DFT results

| formula | symmetry | system | method | result |
|---|---|---|---|---|
| Sc3InHf2N6 | Pm | neutral boron interstitial (B_i), 24-atom cell, from the pure elements | GGA-PBEsol | formation enthalpy 4.8 eV |
| (010) BaV2O6 surface | P21/c | 7.9 Å film | r²SCAN | VBM depth below vacuum 6.7 eV |
| Au3Ag2In4 | P3m1 | - | GGA-PBEsol | formation energy per atom -0.1 eV/atom |
| Cd4TeS2Se | Cm | - | PBEsol+D3(BJ) | formation energy per atom -0.5 eV/atom |